DFT results

Formula, Symmetry, Case, Method, Remark, Result
Co-Pt compound CoPt, -, "(001)-oriented slab, thickness ≈ 9 Å, indexed as {311} in the underlying cubic cell, Ir substituted for the outermost Pt", LDA, -, "near-Fermi-level density of states (DOS, window half-width ≈ 0.2 eV) 1.561 states/eV per atom; degree of spin polarisation around E_F -28.69 %; largest on-site spin moment 1.674 Bohr magnetons"
SrN2, I4/mmm, "(110) surface, 13.6 Å film", PBEsol, -, "near-Fermi-level density of states (DOS, window half-width ≈ 0.2 eV) 0.557 states/eV per atom"
scandium gold germanide ScAuGe, P63mc, "(11-20) surface, film thickness 4.4 Å", PBE, -, "near-Fermi-level density of states (DOS, window half-width ≈ 0.2 eV) 0.428 states/eV per atom"
AlB2-type tantalum diboride, P6/mmm, "(11-20) surface, film thickness 6.2 Å", PBEsol, -, "near-Fermi-level density of states (DOS, window half-width ≈ 0.2 eV) 0.213 states/eV per atom"
TaV, P21/m, "(100) surface, 8.3 Å film", RPBE, -, "near-Fermi-level density of states (DOS, window half-width ≈ 0.2 eV) 1.605 states/eV per atom"
MgZn2-type Ru2Zr, -, "(10-10) surface, film thickness 13.3 Å", r2SCAN, -, "near-Fermi-level density of states (DOS, window half-width ≈ 0.2 eV) 1.212 states/eV per atom"
tantalum diselenide, C2/m, "isolated sheet, 2 ML", r2SCAN, -, "near-Fermi-level density of states (DOS, window half-width ≈ 0.2 eV) 0.449 states/eV per atom"
ordered In0.75Ga0.25Te, P-1, "(010) surface, film thickness 20.9 Å", rev-vdW-DF2, -, "near-Fermi-level density of states (DOS, window half-width ≈ 0.2 eV) 0.350 states/eV per atom"
TiSeTe, P3m1, "isolated sheet, 1-layer slab", LDA, -, "near-Fermi-level density of states (DOS, window half-width ≈ 0.2 eV) 0.460 states/eV per atom"
Fe2RhCo, Cmcm, "(001) surface, 8.3 Å film", PBE, -, "near-Fermi-level density of states (DOS, window half-width ≈ 0.2 eV) 0.792 states/eV per atom; degree of spin polarisation around E_F -61.12 %; largest on-site spin moment 3.057 Bohr magnetons"
tantalum zinc sulfide Ta2ZnS4, P-3m1, -, r2SCAN, doubtful, "near-Fermi-level density of states (DOS, window half-width ≈ 0.2 eV) 0.128 states/eV per atom"
Fe-Ru-Pb compound Fe2RuPb, Fm-3m, "(110) surface, film thickness 6.5 Å", PBEsol, -, "near-Fermi-level density of states (DOS, window half-width ≈ 0.2 eV) 1.104 states/eV per atom; degree of spin polarisation around E_F -40.32 %; largest on-site spin moment 2.843 Bohr magnetons"
1T-titanium diselenide, P-3m1, "isolated sheet, 1-layer slab", LDA, -, "near-Fermi-level density of states (DOS, window half-width ≈ 0.2 eV) 0.318 states/eV per atom"
cadmium manganese telluride CdMnTe2, P-3m1, -, PBEsol, -, "near-Fermi-level density of states (DOS, window half-width ≈ 0.2 eV) 0.453 states/eV per atom; average v_F 3.891 10⁵ m/s; degree of spin polarisation around E_F -8.37 %; largest on-site spin moment 3.974 Bohr magnetons"
Ge5C3, Cm, "(010) surface, 8.4 Å film", rev-vdW-DF2, -, "near-Fermi-level density of states (DOS, window half-width ≈ 0.2 eV) 0.173 states/eV per atom"
CrMo3C2N2, P-6m2, "(11-20) surface, 4.2 Å film", LDA, doubtful, "near-Fermi-level density of states (DOS, window half-width ≈ 0.2 eV) 0.685 states/eV per atom"